Computed values

When rhombohedral Si3Ge7 (R3m) (biaxially strained by +2% in the (0001) plane) is calculated with DFT (r2SCAN), the strain-induced change in total energy is 10.26 meV/atom and the mean in-plane stress σ_∥ (positive = tensile) is 3.604 GPa.
When orthorhombic CuInSSe (I212121) is calculated with DFT (r2SCAN), the cell parameter a is 5.653 Å, the b-axis length is 5.662 Å, the c is 11.41 Å, the ρ_calc is 5.263 g cm⁻³, the average distance from each atom to its closest neighbor is 2.386 Å and the shortest In–neighbor distance in the first coordination shell is 2.517 Å.
We ran hybrid DFT (HSE06) on monoclinic Fr2Na3Cl5 (C2/m) and found that its atomic volume is 31.8 Å³/atom.
We ran SevenNet-l3i5 (machine-learned potential) on monoclinic Si4GeSn3 (Cm) (-1% strain applied along the [100] axis) and found that its lowest optical phonon frequency at Γ (imaginary shown as negative) is 72.69 cm^-1.